DFT results

| Crystal | Space group | System | Method | Remark | Result | measured |
|---|---|---|---|---|---|---|
| rhombohedral AgClMg2O6 | R3, no. 146 | - | PBEsol+D3(BJ) | doubtful: it includes the strain energy of another functional's geometry | formation energy per atom -0.81 eV per atom | - |
| RbKCdO2 | I4mm | +1.5% biaxial strain in the (001) plane | r2SCAN meta-GGA | - | onset energy of strong light absorption (abs. coeff. 10/μm) 3.209 eV; reflectance R at λ = 589 nm 11.01 %; refractive index n (λ = 589 nm) 1.993; optical constant k at λ = 589 nm 0.003; refractive index n (λ = 193 nm) 1.328; optical constant k at λ = 193 nm 0.539 | - |
| orthorhombic MoPt2 | Immm, no. 71 | - | AM05 | - | electronic DOS in a window of about ±0.2 eV centered on the Fermi energy 0.612 states/eV per atom; Fermi-surface average of v_F 5.340 10⁵ m/s | - |
| tetragonal Au2Mn | I4/mmm, no. 139 | - | HSE06 hybrid DFT | - | net spin moment 1.46 μ_B/atom | saturation moment per atom = 1.16 μB (tetragonal, in a saturating field, field-induced ferromagnetic state, extrapolated to infinite field and 0 K, magnetization) |
| trigonal As2CuGaSe6 | P-31c, no. 163 | with the lattice vectors of CuGaP2Se6 | HSE06+D3(BJ) | - | calculated minimum vertical band gap 0.799 eV | - |
| tetragonal GeMn2V | P4/mmm, no. 123 | under biaxial strain of -2.4% in the (100) plane | DFT (PBEsol) | - | cell parameter along the c axis 2.875 Å; ρ 8.609 g/cm^3; mean NN distance 2.410 Å; distance from germanium to the closest atom in its first coordination shell 2.410 Å; longest Ge–neighbour distance in the first coordination sphere 2.482 Å; ε_⊥ (normal to the (100) plane) 2.095 % | - |
| cubic MoNb2Ni | Fm-3m, no. 225 | with the lattice vectors of Nb2MoRu | SOGGA11 | - | net spin moment 0.00 μ_B/atom | - |
| triclinic ordered Si0.375Ge0.625O2 | P1, no. 1 | at 1.5 GPa | DFT (PBEsol) | doubtful | hole effective mass (harmonic mean over directions) 3.807 m0 | - |
| orthorhombic Co6MnPt5 | Cmmm, no. 65 | - | PET-OMat-S (machine-learned potential) | - | frequency of the lowest Γ-point optical mode (negative values denote imaginary frequencies) 98.79 1/cm | - |
| cubic CrIr3 | Pm-3m, no. 221 | +1.5% [111] uniaxial strain | r2SCAN meta-GGA | - | net spin moment 0.33 μ_B/atom | - |
| monoclinic O2Zr | - | -3% [001] uniaxial strain | DFT (PBEsol) | - | strain energy 5.546 meV per atom; tension-positive uniaxial stress -4.636 GPa | - |
| triclinic AlAu2CuTe4 | P1, no. 1 | - | PET-OMat-S (machine-learned potential) | - | K_0 52 GPa | - |
| tetragonal Bi2CuU | P4/nmm, no. 129 | - | SevenNet-0 (machine-learned potential) | not the ground state | formation energy per atom 0.04 eV per atom | - |
| rhombohedral C3TiV3 | R3m, no. 160 | under biaxial strain of +3% in the (0001) plane | GFN1-xTB (tight binding) | - | strain energy -102.3 meV per atom; average in-plane normal stress (+ tensile, − compressive) -9.973 GPa | - |
| triclinic C10H4Cl5NO2S | P-1, no. 2 | -1% [001] uniaxial strain | r²SCAN+rVV10 | - | CBM effective mass 4.82 m0 | - |
| rhombohedral Mg6S5Te | R3, no. 146 | - | r2SCAN meta-GGA | - | ρ 2.487 g/cm^3; mean NN distance 2.476 Å; lattice constant a 7.118 Å; cell parameter along the c axis 19.80 Å; mean bond length between the Mg site and its 4 nearest neighbours 2.509 Å | - |
| tetragonal Hg2PoTe | P4/mmm, no. 123 | - | AM05+SOC | - | electronic DOS in a window of about ±0.2 eV centered on the Fermi energy 0.583 states/eV per atom; Fermi-surface average of v_F 6.953 10⁵ m/s | - |
| trigonal C4HfSi2W | P3m1, no. 156 | P3m1 ordering, 30% unlike pairs | WC | - | electronic DOS in a window of about ±0.4 eV centered on the Fermi energy 0.320 states/eV per atom | - |
| trigonal Al2Ca2S5 | P-3m1, no. 164 | - | r²SCAN+D3(BJ) | - | K_0 48 GPa | - |
| Gd2O3 | P63/mmc | - | LC-ωPBE | - | K_0 139 GPa | Gd2O3 (cubic C-type, Ia-3): bulk modulus = 134 GPa (pressure derivative fixed at 4) |
| orthorhombic CaN6 | Fddd, no. 70 | under biaxial strain of -3.6% in the (100) plane, other dimensions fixed | DFT-LDA | - | CBM effective mass 0.80 m0 | - |
| TiNi6Ga | P4/mmm | on the lattice of CoNi6Ga | r2SCAN meta-GGA | - | mean NN distance 2.479 Å; mean bond length between the Ti site and its 12 nearest neighbours 2.492 Å | - |
| trigonal MnN2S2 | P-3m1, no. 164 | - | DFT (PBEsol) | - | net spin moment 0.59 μ_B/atom | - |
| hexagonal AgCu7 | P-6m2, no. 187 | under biaxial strain of +1.5% in the (10-10) plane | EAM (force field) | - | strain energy 3.097 meV per atom; average in-plane normal stress (+ tensile, − compressive) 2.570 GPa | - |
| hexagonal Ge6HfNi6 | P6/mmm, no. 191 | under biaxial strain of +1.5% in the (0001) plane | HSE06 hybrid DFT | - | atomic volume 13.5 Å3/atom | - |
| monoclinic Ge2LuO7Sc | C2, no. 5 | - | MS1 | - | hole effective mass (harmonic mean over directions) 2.423 m0 | - |
| tetragonal As2MnNa | I4/mmm, no. 139 | at 1.5 GPa | HSE06 hybrid DFT | - | max. atomic spin moment m_s 3.684 μB | - |
| Si3C2Sn | P3m1 | +0.75% biaxial strain in the (0001) plane | HSE06 hybrid DFT | - | electronic DOS in a window of about ±0.4 eV centered on the Fermi energy 0.069 states/eV per atom; strain energy 1.659 meV per atom; average in-plane normal stress (+ tensile, − compressive) 2.281 GPa | - |
| tetragonal HfO10V2W | P4, no. 75 | at 7.5 GPa | r2SCAN meta-GGA | - | lattice constant a 6.494 Å; cell parameter along the c axis 3.928 Å; ρ 6.257 g/cm^3; mean NN distance 1.741 Å; distance from tungsten to the closest atom in its first coordination shell 1.754 Å; longest W–neighbour distance in the first coordination sphere 1.902 Å | - |
| rhombohedral BrCu3Se3Te | R3m, no. 160 | - | HSE06 hybrid DFT | - | calculated energy gap 1.32 eV | - |
| Nb3Zr2W3 | Immm | on the lattice of Nb3V2W3 | HSE06 hybrid DFT | - | calculated energy gap 0.00 eV | - |
| WC-type NTa | - | +6.75% shear deformation between [1-100] and [11-20] | HSE06 hybrid DFT | - | strain energy 39.21 meV per atom; τ_shear 17.71 GPa | - |